DFT results

- Al3GaBAs5 (space group R3m, No. 160), +1.5% biaxial strain in the (0001) plane, other dimensions held: DFT-PBEsol (remark: without LO-TO splitting) top optical phonon 614 cm-1
- HgLi2Cl4 (space group I-42m, No. 121), at 0.5 GPa: DFT-PBEsol (remark: without LO-TO splitting) top optical phonon 364 cm-1
- ZnY2 (space group I4/mcm, No. 140): MACE-MPA-0 (machine-learned potential) (remark: without LO-TO splitting) top optical phonon 145 cm-1
- Mg2Pb2SnS5 (space group R3m), at 3 GPa: DFT (r2SCAN) (remark: without LO-TO splitting) top optical phonon 339 cm-1